When polar o-Hf0.5Zr0.5O2 with 6.25% of the cations replaced by Sc and 1.56% of the O sites left vacant as compensation (biaxially strained (-1%) (111) film, one Hf15Zr15Sc2O63 special quasi-random supercell, monodomain state, direction 1 the long axis and direction 3 the polar axis, with P measured from fluorite) is calculated with r²SCAN+rVV10 (remark: not checked against measurements), the stiffness tensor element c44 is 88 GPa, the stiffness tensor element c55 is 92 GPa and the stiffness tensor element c66 is 127 GPa.
When polar orthorhombic (Pca21) HfO2 ((001) film at +2% biaxial strain, single domain, axis 1 the long one and 3 along the polarization as counted from fluorite) is calculated with PBEsol (remark: not checked against measurements), the stiffness tensor element c44 is 87 GPa, the stiffness tensor element c55 is 75 GPa and the stiffness tensor element c66 is 112 GPa.
When HfO2 (Pca2₁) doped with Ti at 12.5% of the cation sublattice (biaxially strained (0%) (001) film, one Hf28Ti4O64 special quasi-random supercell, monodomain state, direction 1 the long axis and direction 3 the polar axis, with P measured from fluorite) is calculated with LDA (remark: not checked against measurements), the stiffness tensor element c44 is 91 GPa, the stiffness tensor element c55 is 94 GPa and the stiffness tensor element c66 is 139 GPa.
When polar orthorhombic (Pca21) Hf0.5Zr0.5O2 with B on 6.25% of the cation sites and compensating vacancies on 1.56% of the O sites (stress-free, one quasi-random Hf15Zr15B2O63 cell, single domain, axis 1 the long one and 3 along the polarization as counted from fluorite) is calculated with PBEsol (remark: not checked against measurements), the stiffness tensor element c44 is 70 GPa, the stiffness tensor element c55 is 53 GPa and the stiffness tensor element c66 is 93 GPa.
We ran r²SCAN+rVV10 on polar orthorhombic HfO2 (space group Pca2_1) with 3.12% of the cations replaced by Gd and 3.12% by Ta (fully relaxed (zero stress), one Hf30GdTaO64 SQS realization, single ferroelectric domain, Voigt axes 1 ∥ long lattice vector and 3 ∥ P counted from fluorite) (remark: not checked against measurements) and found that its stiffness tensor element c44 is 97 GPa, its stiffness tensor element c55 is 97 GPa and its stiffness tensor element c66 is 139 GPa.
We ran r2SCAN on polar o-ZrO2 with 6.25% of the cations replaced by Ba and 3.12% of the O sites left vacant as compensation (biaxially strained (-2%) (111) film, one Zr30Ba2O62 special quasi-random supercell, monodomain state, direction 1 the long axis and direction 3 the polar axis, with P measured from fluorite) (remark: not checked against measurements) and found that its stiffness tensor element c44 is 80 GPa, its stiffness tensor element c55 is 71 GPa and its stiffness tensor element c66 is 91 GPa.
We ran PBEsol on polar o-HfO2 with 6.25% of the cations replaced by Y and 1.56% of the O sites left vacant as compensation (biaxially strained (0%) (111) film, one Hf30Y2O63 special quasi-random supercell, monodomain state, direction 1 the long axis and direction 3 the polar axis, with P measured from fluorite) (remark: not checked against measurements) and found that its stiffness tensor element c44 is 85 GPa, its stiffness tensor element c55 is 80 GPa and its stiffness tensor element c66 is 118 GPa.
When ZrO2 (Pca2₁) doped with Ce at 6.25% of the cation sublattice (biaxially strained (-2%) (001) film, one Zr30Ce2O64 special quasi-random supercell, monodomain state, direction 1 the long axis and direction 3 the polar axis, with P measured from fluorite) is calculated with r2SCAN (remark: not checked against measurements), the stiffness tensor element c44 is 87 GPa, the stiffness tensor element c55 is 91 GPa and the stiffness tensor element c66 is 134 GPa.